DFT results

RPBE on rescaled r2SCAN geometries gives an unsupported Ø 0.46 nm nanowire with [110] axial orientation, made of CoSi2 (cobalt disilicide) in Fm-3m, #225 (5 atoms/cell, cell formula Co2Si3) (remark: functionals differ widely on its moments) a density of states at the Fermi level of 0.542 states/(eV atom).

RPBE on rescaled r2SCAN geometries gives a suspended (001)-oriented film, 1.17 nm in thickness, of MoSi2 (moly disilicide) in I4/mmm, #139 (9-atomic-layer slab, Si-terminated on both sides, unrelaxed spacing of 1.29 Å to the subsurface Mo layer, ordered F adlayer of 9.7 atoms/nm² on the top surface) a density of states at the Fermi level (per atom of the conductor) of 0.305 states/(eV atom).

r2SCAN meta-GGA gives an unsupported Ø 1.09 nm nanowire with [100] axial orientation, made of NiSi (nickel monosilicide) in Pnma, #62 (40 atoms/cell, cell formula Ni20Si20) (remark: partly reconstructed from the ideal cut) a density of states at the Fermi level of 0.316 states/(eV atom).

PBEsol + non-self-consistent spin-orbit coupling on rescaled r2SCAN geometries predicts that a free-standing 0.82 nm diameter [100] nanowire of RhAl in Pm-3m (12 atoms per repeat, as Al6Rh6) has a density of states at the Fermi level of 0.458 states/(eV atom).

GGA-PBEsol gives randomly distributed substitutional P on Ti sites in Ti (titanium) in P63/mmc, #194 (12.0 for every 100 atomic sites of the perfect crystal) (remark: the lattice partly rebuilt itself on relaxing; a cell changed shape, which a film might not allow) a density of states at the Fermi level of 1.2 states/(eV atom).

LDA on PBEsol geometries predicts that structurally amorphous LuSi (amorphized by a melt-quench cycle) (remark: a learned potential made the glass) has a density of states at the Fermi level of 0.54 states/(eV atom) and an energy above the Cmcm crystal of 0.275 eV/atom.

GGA-PBEsol gives randomly placed B atoms on Si sites in NiSi2 in Fm-3m (12.1 per 100 lattice sites, or 18% of the Si sites) a density of states at the Fermi level of 0.22 states/(eV atom).

GGA-PBEsol predicts that a random distribution of aluminum vacancies in IrAl in Pm-3m, #221 (6% of Al sites, equivalent to 2.8 per 100 total lattice sites) has a density of states at the Fermi level of 0.099 states/(eV atom).

r2SCAN on PBEsol geometries gives a random distribution of ruthenium vacancies in Ru2Al3 in I4/mmm, #139 (15% of Ru sites, equivalent to 6.0 per 100 total lattice sites) a density of states at the Fermi level of 0.30 states/(eV atom).

GGA-PBEsol gives structurally amorphous Sc80Al20 (amorphized by a melt-quench cycle) (remark: a learned potential made the glass) a density of states at the Fermi level of 1.4 states/(eV atom).

r2SCAN on PBEsol geometries predicts that randomly distributed substitutional B on C sites in WC (tungsten monocarbide) in P-6m2, #187 (6% of C sites, equivalent to 2.9 per 100 total lattice sites) has a density of states at the Fermi level of 0.19 states/(eV atom).

PBEsol + non-self-consistent spin-orbit coupling on rescaled r2SCAN geometries gives a free-standing 0.73 nm thick (110) film of Au in Fm-3m (5 atomic layers) a density of states at the Fermi level of 0.318 states/(eV atom).